First-principles data

Crystal & Space group & Functional & Calculated smallest valence-to-conduction band gap at the same k-point [eV] \\
\hline
K2Au4CdS4 & Ibam, no. 72 & HSE06@PBE & 3.023 \\